First-principles data

At the HSE06 level, cubic Cs<sub>2</sub>InCrCl<sub>6</sub> (space group No. 225) shows an electronic band gap at the HSE06 level of 1.97 eV.
According to vdW-DF-cx, trigonal PdO<sub>2</sub> (space group No. 164) has a formation enthalpy of -0.45 eV/atom.
According to r²SCAN+rVV10, NaBa7N2 (space group P-6m2) has a ρ of 3.70 g cm⁻³, a cohesive energy (E<sub>coh</sub>) of 3.00 eV/atom and a density of states at the Fermi energy of 0.43 per eV per atom.
According to r²SCAN+rVV10, CsMn3FeAs3 (space group Pmm2) (remark: the magnetic order is undecided) has a net magnetic moment μ of 0.00 μB per atom.
According to PBE, orthorhombic Sr(OH)<sub>2</sub> (space group No. 62) has a formation enthalpy of -1.84 eV/atom. In the lab, it shows a formation enthalpy of -959.4 kJ/mol (298 K).
According to PBE, C14 MgIr<sub>2</sub> has a bulk modulus B<sub>0</sub> of 199 GPa.
According to r2SCAN, orthorhombic LuCo<sub>4</sub>B (space group No. 65) (spin-restricted) has a ρ of 10.15 g cm⁻³, a cohesive energy (E<sub>coh</sub>) of 5.01 eV/atom and a density of states at the Fermi energy of 1.139 per eV per atom.
At the r²SCAN+U level, monoclinic TiHCl<sub>2</sub> (space group No. 12) shows a max. atomic moment of 0.66 Bohr magnetons, a saturation magnetic polarisation J<sub>s</sub> of 0.00 T and a ferromagnetic stabilization energy relative to the lowest competing magnetic order of -6 meV per magnetic atom.
According to r²SCAN+rVV10, TlBiTe2 (space group R-3m) has a cell volume per atom of 34.7 Å^3/atom.
According to r²SCAN+rVV10, tetragonal Li<sub>4</sub>VBr<sub>6</sub>F (space group No. 119) has a formation enthalpy of -1.71 eV/atom.
At the r2SCAN level, orthorhombic KZnScTe<sub>3</sub> (space group No. 63) shows a cell volume per atom of 31.4 Å^3/atom.
At the DD-r²SCANH with spin-orbit coupling level, monoclinic CsPbTaO<sub>4</sub> (space group No. 8) shows an offset of the lowest direct gap above the band gap computed with DD-r²SCANH of 0.03 eV.